{"formula": "Zr₂SiGe", "sg": "Pmn2₁, No. 31", "xc": "SevenNet-0 (machine-learned potential)", "V/N [Å3/atom]": 18.4}
{"formula": "FePtNi2", "sg": "Imma", "case": "(110) surface, 4.2 Å film", "xc": "BLYP", "magnetic moment per atom [Bohr magnetons per atom]": 1.16}
{"formula": "SrPbHfZrO₆", "sg": "R3m, No. 160", "xc": "HSE06@PBE", "calculated band gap [eV]": 5.14}
{"formula": "CdHgSe₂(112̄0)", "sg": "P3m1, No. 156", "case": "t_film = 6.6 Å", "xc": "HSE", "calculated direct gap E_g,dir [eV]": 2.131}